First-principles data

* MgZnSe2 (space group Pmn2_1): DFT-HSE06 computed bandgap 3.01 eV
* Sr2Mn(PO4)(P2O7) (space group P21/c): DFT-HSE06 computed bandgap 2.98 eV
* C2H5ClCuO4 (space group P21/c): r²SCAN+rVV10 computed bandgap 1.57 eV
* La6Bi2SbTe3 (space group C2/m): r²SCAN+rVV10 computed bandgap 0.00 eV